DFT results

compound & space group & theory & density [g/cm3] & decomposition energy ΔE_d (compound minus competing phases) [meV per atom] & cohesive energy per atom [eV per atom] & electronic density of states at the Fermi level N(E_F) [per eV per atom] \\
\hline
Zr5Tc & #12 & r²SCAN & 7.13 & 35 & 5.92 & 1.12 \\